Calculated properties

Q: What does MACE-MPA-0+D3(BJ) (machine-learned potential) give for a Mn-for-Cu substitution (Mn(Cu)) in Cu₂AgPS₄ (I4̄2m, no. 121) (1 out of 8)?
A: The substitution energy is -0.18 eV.

Q: What does SevenNet-0 (machine-learned potential) give for Si substituting for Pt in NiAs-type PtSn (P63/mmc) (1 in 16)?
A: The substitution energy is 1.10 eV.

Task: estimate the PBEsol result for a Ga-for-Zn substitution (Ga(Zn)) (site 1 of 2) in Zn₂CdS₃ (R3m, no. 160) (1 out of 8).
Answer: substitution energy 1.33 eV

Q: What does HSE06 give for Sr substituting for La (14-fold site) in La5AgPb3 (P63/mcm) (1 in 20)?
A: The substitution energy is 0.21 eV.

Task: estimate the PBEsol result for Bi substituting for Se (site 3 of 4) in Cd5HgSe6 (R3) (1 in 12).
Answer: substitution energy 2.46 eV

Q: What does HSE06 give for a Zn-for-In substitution (Zn(In)) in Ga₅InSb₆ (P1, no. 1) (1 out of 4) (remark: doubtful)?
A: The substitution energy is 0.29 eV.

Q: What does LDA give for a P-for-Se substitution (P(Se)) (site 1 of 3) in Hg₃CdSe₄ (Pmn2₁, no. 31) (1 out of 16) (remark: doubtful: it includes the strain energy of another functional's geometry)?
A: The substitution energy is 1.29 eV.

Q: What does rev-vdW-DF2 give for Zr substituting for La (6-fold site) in La3Al2 (P4/mbm) (1 in 18) (remark: doubtful: it includes the strain energy of another functional's geometry)?
A: The substitution energy is 0.53 eV.

Q: What does MACE-MPA-0 (machine-learned potential) give for a Si-for-Ge substitution (Si(Ge)) in SnMn₃Ge₂ (P6/mmm, no. 191) (1 out of 12)?
A: The substitution energy is -0.24 eV.

Q: What does MACE-MPA-0+D3(BJ) (machine-learned potential) give for a Ti-for-Cd substitution (Ti(Cd)) in CdCN₂ (cadmium cyanamide) (R3̄m, no. 166) (1 out of 16)?
A: The substitution energy is -3.02 eV.

Task: estimate the PBEsol result for a Fe-for-Ru substitution (Fe(Ru)) in Ru₂SrO₆ (P3̄1m, no. 162) (1 out of 6) (remark: doubtful: the cells may be in different spin or electronic states, so their differences needn't come from the stated change).
Answer: substitution energy -0.96 eV

Task: estimate the PBEsol result for a Sn-for-Pb substitution (Sn(Pb)) (next to 2 S and 4 Te) in Pb₆SSeTe₄ (P1, no. 1) (1 out of 18).
Answer: substitution energy 0.21 eV